Relaxed structures from a DFT study of Sc on Si's site next to interstitial F in SiC (P63mc)

They can include metastable forms and reference structures, such as a clean host or a free molecule. Learned potentials proposed many of the starting structures, and made any amorphous part.

A periodic cell (C200FScSi199, charge -2), relaxed in HSE06:
401
Lattice="15.3642 0 0 -7.6821 13.3058 0 0 0 20.1129" pbc="T T T"
Si 0.001 0.003 0
Si 12.293 0.002 0
Si -1.534 2.661 0.001
Si 1.538 2.66 0.003
Si 10.757 2.663 -0.001
Si -3.071 5.321 -0.001
Si 0.001 5.32 0.001
Si 3.07 5.319 0
Si 6.149 5.319 0.005
Si 9.223 5.321 0
Si -4.606 7.98 0
Si -1.537 7.981 -0.001
Si 1.535 7.98 0
Si 4.609 7.982 0.004
Si 7.685 7.982 0.003
Si -6.141 10.643 0.005
Si 3.071 10.646 0.004
Si 6.147 10.645 0.004
Si -1.516 13.294 0.008
C 4.596 2.719 1.831
C -4.666 13.288 1.831
C 9.251 0.008 1.865
C 12.297 0.002 1.882
C 15.352 0.002 1.883
C -1.536 2.662 1.885
C 1.534 2.662 1.884
C 7.701 2.678 1.862
C 10.761 2.664 1.883
C -3.07 5.32 1.883
C 0 5.321 1.885
C 3.065 5.332 1.883
C 6.153 5.33 1.889
C 9.226 5.326 1.88
C -1.536 7.977 1.883
C 1.537 7.977 1.882
C 4.609 7.984 1.887
C 7.683 7.983 1.887
C 10.755 7.975 1.88
C -3.078 10.619 1.862
C 0.009 10.612 1.865
C 3.073 10.644 1.888
C 6.145 10.644 1.887
C 9.215 10.634 1.889
C -1.456 13.259 1.855
Si 0.005 1.776 2.516
Si 3.089 1.764 2.527
Si 6.137 1.815 2.523
Si 9.214 1.779 2.511
Si 12.293 1.776 2.514
Si -1.535 4.434 2.514
Si 1.537 4.43 2.516
Si 4.606 4.447 2.508
Si 7.692 4.436 2.521
Si 10.757 4.436 2.514
Si -3.073 7.094 2.514
Si -0.001 7.094 2.514
Si 3.069 7.096 2.515
Si 6.148 7.097 2.517
Si 9.223 7.094 2.516
Si -4.605 9.748 2.521
Si 1.535 9.747 2.517
Si -1.543 9.758 2.51
Si 4.608 9.758 2.516
Si 7.682 9.755 2.517
Si -6.158 12.415 2.508
Si -3.113 12.406 2.523
Si 0.056 12.386 2.488
Si 3.081 12.424 2.517
Si 6.144 12.422 2.515
F 4.722 0.822 3.31
C 0.174 12.318 4.323
C -0.013 1.777 4.411
C 9.232 1.784 4.406
C 12.296 1.777 4.408
C 6.225 2.108 4.366
C -1.535 4.434 4.408
C 1.527 4.444 4.411
C 10.763 4.439 4.408
C 4.584 4.492 4.405
C 7.729 4.507 4.412
C -3.072 7.087 4.408
C -0.001 7.091 4.408
C 3.068 7.104 4.407
C 6.144 7.107 4.408
C 9.217 7.097 4.407
C -4.649 9.681 4.412
C -1.539 9.74 4.406
C 1.548 9.726 4.408
C 4.607 9.759 4.407
C 7.672 9.754 4.408
C -3.322 12.183 4.366
C -6.208 12.412 4.405
C 3.106 12.424 4.408
C 6.136 12.419 4.407
C 3.022 1.803 4.451
Sc 6.077 0.039 4.87
Si 12.298 0.002 5.028
Si 15.343 0 5.027
Si 4.619 2.72 5.025
Si 7.731 2.745 5.045
Si 10.759 2.662 5.025
Si 13.825 2.662 5.028
Si -3.068 5.319 5.028
Si -0.002 5.324 5.028
Si 3.062 5.34 5.027
Si 6.151 5.331 5.02
Si 9.237 5.347 5.032
Si -1.535 7.979 5.025
Si 1.538 7.977 5.028
Si 4.606 7.986 5.024
Si 7.682 7.984 5.025
Si 10.742 7.954 5.032
Si -3.121 10.56 5.045
Si 0.015 10.638 5.011
Si 3.068 10.647 5.021
Si 6.141 10.646 5.024
Si 9.213 10.636 5.02
Si -4.656 13.267 5.025
Si 1.55 13.296 5.011
Si 1.516 2.673 5.05
C 9.217 0.003 6.911
C 12.291 0.004 6.918
C 15.356 0.002 6.919
C -1.539 2.663 6.919
C 1.523 2.669 6.937
C 4.606 2.674 6.926
C 7.7 2.678 6.937
C 10.758 2.664 6.918
C -3.071 5.321 6.919
C -0.003 5.323 6.919
C 3.066 5.328 6.919
C 6.147 5.326 6.914
C 9.227 5.327 6.923
C -1.538 7.979 6.918
C 1.533 7.982 6.918
C 4.607 7.985 6.914
C 7.682 7.983 6.915
C 10.755 7.973 6.923
C -3.079 10.621 6.937
C -0.004 10.644 6.911
C 3.069 10.647 6.913
C 6.143 10.646 6.914
C 9.216 10.642 6.914
C -4.622 13.302 6.926
C 6.137 0.005 7.049
Si 1.533 0.886 7.545
Si 7.668 0.887 7.546
Si 10.748 0.887 7.539
Si 13.824 0.888 7.545
Si 6.149 3.548 7.543
Si 12.291 3.548 7.544
Si 3.072 3.551 7.546
Si -1.537 6.21 7.544
Si 1.533 6.211 7.545
Si 4.608 6.209 7.538
Si 7.683 6.209 7.54
Si -0.004 8.877 7.539
Si 3.069 8.873 7.538
Si 6.144 8.871 7.538
Si 9.22 8.869 7.54
Si -4.608 11.529 7.543
Si -1.544 11.543 7.546
Si 1.527 11.537 7.534
Si 4.605 11.534 7.538
Si 7.682 11.532 7.538
Si 4.61 0.886 7.553
Si -0.005 3.551 7.552
Si 9.224 3.553 7.554
Si 10.757 6.208 7.551
Si -3.075 8.863 7.554
C 1.529 0.888 9.442
C 10.755 0.889 9.436
C 13.825 0.889 9.439
C 6.146 3.55 9.442
C 12.291 3.549 9.439
C -0.005 3.551 9.445
C 3.068 3.553 9.442
C 9.225 3.554 9.447
C -1.537 6.209 9.439
C 1.534 6.21 9.439
C 4.608 6.21 9.435
C 7.682 6.21 9.437
C 10.756 6.208 9.444
C -3.075 8.862 9.447
C -0.001 8.869 9.436
C 3.071 8.872 9.434
C 6.145 8.871 9.434
C 9.218 8.87 9.437
C -4.611 11.531 9.442
C 1.533 11.534 9.435
C 4.607 11.532 9.434
C 7.68 11.532 9.435
C 4.59 0.898 9.456
C 7.694 0.897 9.452
C -1.539 11.516 9.452
Si 6.143 0.001 10.037
Si 3.068 0.002 10.06
Si 9.217 0.004 10.057
Si 12.289 0.001 10.053
Si 15.362 0 10.055
Si 1.534 2.662 10.056
Si 4.605 2.664 10.06
Si 7.685 2.663 10.059
Si 10.755 2.661 10.058
Si 13.826 2.662 10.058
Si -3.073 5.322 10.058
Si -0.002 5.324 10.058
Si 3.071 5.324 10.055
Si 6.145 5.321 10.055
Si 9.219 5.324 10.059
Si -1.537 7.983 10.058
Si 1.534 7.985 10.053
Si 4.608 7.984 10.052
Si 7.682 7.984 10.053
Si 10.754 7.982 10.059
Si -6.145 10.645 10.055
Si -3.073 10.641 10.059
Si -0.004 10.644 10.057
Si 3.068 10.647 10.051
Si 6.144 10.645 10.052
C 6.144 0 11.938
C 9.22 -0.001 11.946
C 12.29 -0.001 11.942
C 15.362 -0.001 11.944
C -1.538 2.661 11.945
C 1.535 2.662 11.945
C 4.608 2.665 11.948
C 7.682 2.665 11.948
C 10.755 2.661 11.945
C -3.073 5.322 11.945
C -0.001 5.323 11.945
C 3.073 5.324 11.944
C 6.145 5.325 11.944
C 9.217 5.324 11.946
C -1.536 7.983 11.945
C 1.536 7.984 11.942
C 4.609 7.985 11.941
C 7.681 7.984 11.942
C 10.753 7.983 11.946
C -3.076 10.643 11.948
C 0.002 10.643 11.946
C 3.072 10.645 11.941
C 6.144 10.644 11.941
C 9.216 10.644 11.944
C -4.614 13.304 11.948
Si -0.001 1.773 12.57
Si 3.073 1.774 12.571
Si 6.145 1.773 12.568
Si 9.217 1.774 12.57
Si 12.291 1.773 12.571
Si -1.537 4.435 12.572
Si 1.537 4.436 12.57
Si 4.609 4.436 12.572
Si 7.681 4.436 12.572
Si 10.754 4.435 12.571
Si -3.074 7.097 12.571
Si 0 7.097 12.571
Si 3.073 7.098 12.569
Si 6.145 7.097 12.57
Si 9.217 7.097 12.572
Si -4.611 9.758 12.572
Si -1.537 9.759 12.57
Si 1.536 9.758 12.571
Si 4.608 9.758 12.569
Si 7.681 9.758 12.57
Si -6.147 12.418 12.572
Si -3.072 12.42 12.568
Si -0.003 12.42 12.567
Si 3.072 12.418 12.571
Si 6.144 12.418 12.569
C -0.001 1.773 14.461
C 3.072 1.774 14.462
C 6.146 1.774 14.461
C 9.219 1.774 14.461
C 12.292 1.773 14.462
C -1.536 4.435 14.463
C 1.537 4.436 14.461
C 4.609 4.437 14.463
C 7.681 4.437 14.463
C 10.755 4.436 14.462
C -3.074 7.096 14.462
C 0.001 7.096 14.462
C 3.074 7.098 14.461
C 6.145 7.098 14.462
C 9.217 7.097 14.463
C -4.611 9.757 14.463
C -1.536 9.757 14.461
C 1.538 9.757 14.462
C 4.609 9.757 14.462
C 7.68 9.757 14.462
C -6.147 12.418 14.463
C -3.073 12.419 14.461
C 0 12.418 14.46
C 3.074 12.417 14.462
C 6.145 12.417 14.461
Si 3.074 0 15.085
Si 6.146 0 15.084
Si 9.219 -0.001 15.082
Si -1.536 2.66 15.084
Si 1.536 2.661 15.081
Si 4.61 2.66 15.085
Si 7.682 2.661 15.082
Si 10.755 2.661 15.082
Si -3.073 5.322 15.084
Si 0.001 5.322 15.084
Si 3.074 5.324 15.083
Si 6.145 5.324 15.085
Si 9.218 5.323 15.084
Si -4.611 7.984 15.084
Si -1.536 7.983 15.082
Si 1.538 7.984 15.084
Si 4.609 7.984 15.085
Si 7.681 7.984 15.085
Si -3.073 10.644 15.082
Si 0.001 10.645 15.082
Si 3.073 10.644 15.085
Si 6.145 10.644 15.085
Si 9.217 10.644 15.085
Si 4.61 13.304 15.084
Si 7.681 13.304 15.083
C 3.073 -0.001 16.967
C 9.221 -0.001 16.965
C -1.536 2.661 16.967
C 1.534 2.662 16.96
C 4.61 2.661 16.967
C 7.684 2.662 16.962
C 10.757 2.661 16.964
C -3.072 5.322 16.967
C 0.001 5.322 16.967
C 3.073 5.324 16.965
C 6.146 5.324 16.967
C 9.219 5.323 16.966
C -1.536 7.981 16.964
C 1.538 7.982 16.967
C 4.61 7.983 16.97
C 7.682 7.983 16.97
C 10.754 7.982 16.966
C -3.073 10.642 16.962
C 0.002 10.642 16.965
C 3.074 10.644 16.969
C 6.146 10.644 16.97
C 9.217 10.643 16.967
C -1.535 13.304 16.965
C 4.611 13.304 16.967
C 7.681 13.304 16.965
Si 1.534 0.889 17.594
Si 4.612 0.885 17.606
Si 7.684 0.888 17.596
Si 10.757 0.888 17.596
Si 13.829 0.887 17.599
Si 0.001 3.547 17.599
Si 3.07 3.549 17.594
Si 6.148 3.549 17.597
Si 9.221 3.549 17.596
Si 12.292 3.548 17.599
Si -1.536 6.208 17.599
Si 1.537 6.209 17.599
Si 4.61 6.208 17.602
Si 7.683 6.209 17.601
Si 10.756 6.209 17.599
Si -3.072 8.868 17.596
Si 0 8.868 17.596
Si 3.073 8.87 17.601
Si 6.146 8.87 17.602
Si 9.219 8.87 17.601
Si -4.609 11.529 17.597
Si -1.536 11.529 17.596
Si 1.536 11.531 17.599
Si 4.609 11.531 17.601
Si 7.683 11.531 17.602
C 1.529 0.892 19.473
C 4.615 0.883 19.491
C 7.692 0.891 19.476
C 10.763 0.89 19.48
C 13.828 0.888 19.486
C 0 3.548 19.487
C 12.294 3.548 19.487
C 3.065 3.552 19.473
C 6.152 3.552 19.477
C 9.226 3.551 19.479
C -1.535 6.206 19.487
C 1.536 6.208 19.486
C 4.61 6.208 19.491
C 7.685 6.21 19.49
C 10.758 6.208 19.486
C -3.072 8.862 19.479
C 0.001 8.862 19.48
C 3.073 8.87 19.491
C 6.146 8.87 19.492
C 9.219 8.868 19.49
C -4.61 11.524 19.477
C -1.535 11.521 19.476
C 1.537 11.531 19.486
C 4.61 11.531 19.491
C 7.683 11.531 19.491
Si 9.226 0.006 20.107
Si 4.606 2.672 20.1
Si 7.689 2.664 20.11
Si -3.072 10.637 20.11
Si -0.002 10.635 20.107
Si -4.621 13.303 20.1

A periodic cell (C200FScSi199, charge +1, net moment 1 μB), relaxed in DD-r2SCAN (15.1% exact exchange):
401
Lattice="15.3472 0 0 -7.6736 13.2911 0 0 0 20.0951" pbc="T T T"
Si -1.532 2.659 0
Si 1.531 2.659 0
Si 4.6 2.658 0.004
Si 7.673 2.658 0.005
Si 10.746 2.658 0.004
Si -3.067 5.319 0.002
Si 0 5.317 0
Si 3.066 5.319 0.002
Si 6.138 5.319 0.002
Si 9.208 5.319 0.002
Si -1.535 7.973 -0.001
Si 1.534 7.973 -0.001
Si -3.071 10.628 -0.002
Si 0 10.627 0.003
Si 3.071 10.628 -0.002
Si -1.537 13.288 0.004
Si 1.537 13.288 0.004
C 0 0.001 1.88
C 3.064 -0.001 1.876
C 6.136 -0.001 1.886
C 9.21 -0.001 1.886
C 12.282 -0.001 1.876
C -1.532 2.66 1.881
C 1.531 2.66 1.881
C 4.602 2.658 1.886
C 7.673 2.659 1.886
C 10.745 2.658 1.886
C -3.068 5.319 1.883
C 0 5.318 1.884
C 3.067 5.319 1.883
C 6.139 5.319 1.885
C 9.208 5.319 1.885
C -4.603 7.976 1.878
C -1.535 7.975 1.883
C 1.534 7.975 1.883
C 4.602 7.976 1.878
C 7.673 7.979 1.875
C -6.14 10.634 1.879
C -3.071 10.629 1.879
C 0 10.629 1.884
C 3.071 10.629 1.879
C 6.139 10.634 1.879
Si 0 1.772 2.508
Si 3.062 1.77 2.501
Si 6.138 1.774 2.506
Si 9.208 1.774 2.506
Si 12.284 1.77 2.501
Si -1.534 4.431 2.51
Si 1.533 4.431 2.51
Si 4.6 4.434 2.505
Si 7.673 4.431 2.508
Si 10.747 4.434 2.505
Si -3.07 7.09 2.51
Si 0 7.089 2.511
Si 3.069 7.09 2.51
Si 6.139 7.097 2.5
Si 9.208 7.097 2.5
Si -4.607 9.747 2.506
Si -1.536 9.745 2.509
Si 1.536 9.745 2.509
Si 4.606 9.747 2.506
Si 7.673 9.75 2.505
Si -6.142 12.404 2.506
Si -3.078 12.401 2.497
Si 0 12.4 2.501
Si 3.078 12.401 2.497
Si 6.141 12.404 2.506
C 0 1.772 4.398
C 3.059 1.768 4.386
C 6.138 1.773 4.403
C 9.209 1.773 4.403
C 12.288 1.768 4.386
C -1.534 4.432 4.401
C 1.534 4.432 4.401
C 4.601 4.434 4.392
C 7.673 4.432 4.406
C 10.746 4.434 4.392
C -3.07 7.091 4.401
C 0 7.09 4.402
C 3.07 7.091 4.401
C 6.139 7.103 4.384
C 9.207 7.103 4.384
C -4.608 9.749 4.395
C -1.537 9.747 4.4
C 1.536 9.747 4.4
C 4.607 9.749 4.395
C 7.673 9.753 4.395
C -6.143 12.405 4.397
C -3.085 12.398 4.381
C 0 12.401 4.388
C 3.084 12.398 4.381
C 6.142 12.405 4.397
Si 0 0.001 5.018
Si 3.062 -0.001 5.012
Si 12.285 -0.001 5.012
Si -1.531 2.659 5.017
Si 1.53 2.659 5.017
Si 4.584 2.656 4.99
Si 7.673 2.66 5.017
Si 10.762 2.656 4.99
Si -3.067 5.32 5.02
Si 0 5.318 5.022
Si 3.067 5.32 5.02
Si 6.133 5.338 4.989
Si 9.214 5.338 4.989
Si -4.605 7.981 5.015
Si -1.535 7.975 5.021
Si 1.535 7.975 5.021
Si 4.604 7.981 5.015
Si 7.673 7.984 5.011
Si -6.141 10.636 5.017
Si -3.075 10.63 5.013
Si 0 10.63 5.016
Si 3.075 10.63 5.013
Si 6.14 10.636 5.017
Si -1.554 13.276 4.974
Si 1.553 13.276 4.974
C -1.574 13.256 6.847
C 1.573 13.256 6.847
C 0 0.002 6.904
C 3.064 0 6.9
C 12.282 0 6.9
C -1.526 2.658 6.902
C 1.525 2.658 6.902
C 4.56 2.65 6.861
C 10.786 2.65 6.861
C -3.068 5.32 6.908
C 0 5.319 6.907
C 3.068 5.32 6.908
C 6.128 5.365 6.858
C 9.218 5.365 6.858
C -4.603 7.988 6.898
C -1.536 7.977 6.907
C 1.535 7.977 6.907
C 4.603 7.988 6.898
C 7.673 7.986 6.897
C -6.141 10.638 6.902
C -3.079 10.629 6.898
C 0 10.632 6.906
C 3.078 10.629 6.898
C 6.14 10.638 6.902
C 7.673 2.652 6.961
Si 7.673 0.737 7.377
Si 1.53 0.888 7.533
Si 4.594 0.887 7.514
Si 10.753 0.887 7.514
Si 13.817 0.888 7.533
Si 0 3.546 7.535
Si 3.044 3.547 7.536
Si 12.303 3.547 7.536
Si 5.995 3.634 7.462
Si 9.352 3.634 7.462
Si -1.532 6.206 7.537
Si 1.532 6.206 7.537
Si 4.591 6.23 7.533
Si 7.673 6.219 7.518
Si 10.755 6.23 7.533
Si -3.071 8.863 7.532
Si 0 8.857 7.536
Si 3.071 8.863 7.532
Si 6.138 8.869 7.531
Si 9.208 8.869 7.531
Si -4.609 11.52 7.531
Si -1.55 11.496 7.523
Si 1.549 11.496 7.523
Si 4.608 11.52 7.531
Si 7.673 11.523 7.533
C 7.673 0.459 9.239
Sc 7.673 2.627 9.165
C 5.922 3.693 9.307
C 9.425 3.693 9.307
C 1.533 0.889 9.425
C 4.612 0.897 9.413
C 10.735 0.897 9.413
C 13.814 0.889 9.425
C 0 3.548 9.425
C 3.034 3.543 9.43
C 12.313 3.543 9.43
C -1.532 6.206 9.427
C 1.532 6.206 9.427
C 7.673 6.214 9.41
C 4.584 6.25 9.424
C 10.763 6.25 9.424
C -3.067 8.867 9.423
C 0 8.858 9.426
C 3.066 8.867 9.423
C 6.138 8.872 9.423
C 9.209 8.872 9.423
C -4.606 11.525 9.424
C -1.554 11.484 9.422
C 1.554 11.484 9.422
C 4.606 11.525 9.424
C 7.673 11.525 9.424
Si 0 0.001 10.047
Si 3.063 0.005 10.046
Si 12.283 0.005 10.046
Si 4.582 2.68 10.041
Si 10.765 2.68 10.041
Si -3.067 5.324 10.044
Si 0 5.319 10.047
Si 3.067 5.324 10.044
Si 6.114 5.355 10.026
Si 9.232 5.355 10.026
Si -4.599 7.996 10.048
Si -1.536 7.976 10.048
Si 1.535 7.976 10.048
Si 4.598 7.996 10.048
Si 7.673 7.986 10.04
Si -6.143 10.64 10.046
Si 0 10.621 10.049
Si 6.142 10.64 10.046
Si -1.52 2.661 10.05
Si 1.52 2.661 10.05
Si -3.088 10.621 10.052
Si 3.087 10.621 10.052
Si -1.587 13.239 10.063
Si 1.587 13.239 10.063
F 7.673 2.184 10.988
C 0 0.003 11.932
C 3.072 0.004 11.933
C 12.275 0.004 11.933
C -1.533 2.66 11.935
C 1.532 2.66 11.935
C 4.617 2.659 11.942
C 10.729 2.659 11.942
C 0 5.318 11.932
C 3.072 5.317 11.932
C 6.138 5.315 11.922
C 9.209 5.315 11.922
C 12.275 5.317 11.932
C -4.604 7.981 11.933
C -1.535 7.977 11.931
C 1.535 7.977 11.931
C 4.603 7.981 11.933
C 7.673 7.977 11.927
C -6.139 10.636 11.931
C -3.072 10.634 11.935
C 0 10.639 11.934
C 3.071 10.634 11.935
C 6.139 10.636 11.931
C 6.141 0.013 11.951
C 9.206 0.013 11.951
C 7.673 2.627 12.368
Si 0 1.773 12.566
Si 3.063 1.777 12.565
Si 12.284 1.777 12.565
Si -1.535 4.433 12.562
Si 1.534 4.433 12.562
Si 4.603 4.433 12.569
Si 10.743 4.433 12.569
Si 7.673 4.49 12.605
Si -3.07 7.09 12.561
Si 0 7.09 12.561
Si 3.07 7.09 12.561
Si 6.137 7.095 12.558
Si 9.21 7.095 12.558
Si -4.608 9.748 12.566
Si -1.536 9.746 12.563
Si 1.535 9.746 12.563
Si 4.607 9.748 12.566
Si 7.673 9.75 12.559
Si -6.141 12.407 12.561
Si -3.077 12.399 12.572
Si 0 12.405 12.581
Si 3.076 12.399 12.572
Si 6.14 12.407 12.561
Si 6.059 1.738 12.717
Si 9.288 1.738 12.717
C 0 7.089 14.45
C 6.139 7.083 14.449
C 9.207 7.083 14.449
C 7.673 9.745 14.449
C 0 1.772 14.454
C 3.066 1.773 14.457
C 12.281 1.773 14.457
C -1.535 4.431 14.452
C 1.534 4.431 14.452
C 4.605 4.425 14.461
C 7.673 4.427 14.485
C 10.742 4.425 14.461
C -3.07 7.088 14.451
C 3.069 7.088 14.451
C -4.606 9.744 14.453
C -1.535 9.747 14.452
C 1.534 9.747 14.452
C 4.606 9.744 14.453
C -6.139 12.405 14.451
C -3.072 12.399 14.46
C 0 12.409 14.471
C 3.072 12.399 14.46
C 6.139 12.405 14.451
C 6.105 1.752 14.559
C 9.242 1.752 14.559
Si 0 0 15.073
Si 3.065 -0.001 15.078
Si 12.281 -0.001 15.078
Si 7.673 2.647 15.126
Si -1.531 2.66 15.076
Si 1.531 2.66 15.076
Si 4.58 2.662 15.118
Si 10.767 2.662 15.118
Si -3.067 5.317 15.076
Si 0 5.318 15.073
Si 3.067 5.317 15.076
Si 6.132 5.317 15.089
Si 9.214 5.317 15.089
Si -1.535 7.973 15.073
Si 1.534 7.973 15.073
Si 4.604 7.972 15.073
Si 7.673 7.973 15.071
Si 10.742 7.972 15.073
Si -3.072 10.626 15.077
Si 0 10.628 15.08
Si 3.072 10.626 15.077
Si 6.14 10.632 15.072
Si 9.207 10.632 15.072
Si -1.545 13.268 15.119
Si 1.544 13.268 15.119
C 0 0 16.955
C 3.068 -0.001 16.959
C 12.278 -0.001 16.959
C -1.534 2.659 16.959
C 1.533 2.659 16.959
C 4.593 2.662 16.987
C 7.673 2.656 16.991
C 10.753 2.662 16.987
C -3.068 5.317 16.96
C 0 5.317 16.956
C 3.068 5.317 16.96
C 6.137 5.315 16.967
C 9.21 5.315 16.967
C -1.535 7.973 16.955
C 1.534 7.973 16.955
C 4.604 7.972 16.955
C 7.673 7.973 16.954
C 10.742 7.972 16.955
C -6.14 10.632 16.954
C -3.07 10.629 16.959
C 0 10.629 16.963
C 3.069 10.629 16.959
C 6.139 10.632 16.954
C -1.537 13.279 16.988
C 1.536 13.279 16.988
Si 1.533 0.887 17.585
Si 4.599 0.883 17.599
Si 7.673 0.878 17.607
Si 10.747 0.883 17.599
Si 13.814 0.887 17.585
Si 0 3.546 17.585
Si 3.061 3.548 17.599
Si 6.134 3.546 17.603
Si 9.213 3.546 17.603
Si 12.286 3.548 17.599
Si -1.534 6.203 17.585
Si 1.533 6.203 17.585
Si 4.601 6.203 17.589
Si 7.673 6.203 17.589
Si 10.745 6.203 17.589
Si -3.07 8.857 17.584
Si 0 8.856 17.586
Si 3.069 8.857 17.584
Si 6.139 8.86 17.582
Si 9.208 8.86 17.582
Si -4.605 11.516 17.585
Si -1.536 11.508 17.599
Si 1.535 11.508 17.599
Si 4.605 11.516 17.585
Si 7.673 11.518 17.583
C 1.533 0.887 19.473
C 4.602 0.885 19.483
C 7.673 0.884 19.489
C 10.745 0.885 19.483
C 13.813 0.887 19.473
C 0 3.546 19.473
C 3.065 3.547 19.483
C 6.137 3.545 19.486
C 9.21 3.545 19.486
C 12.281 3.547 19.483
C -1.534 6.203 19.474
C 1.533 6.203 19.474
C 4.603 6.202 19.477
C 7.673 6.203 19.476
C 10.744 6.202 19.477
C -3.069 8.858 19.472
C 0 8.858 19.475
C 3.068 8.858 19.472
C 6.138 8.861 19.47
C 9.209 8.861 19.47
C -4.604 11.517 19.472
C -1.535 11.513 19.484
C 1.534 11.513 19.484
C 4.604 11.517 19.472
C 7.673 11.519 19.471
Si 0 0 20.092
Si -4.604 7.975 20.091
Si 4.603 7.975 20.091
Si 7.673 7.977 20.089
Si -6.14 10.632 20.091
Si 6.139 10.632 20.091
Si -4.608 13.289 20.092
Si 4.608 13.289 20.092
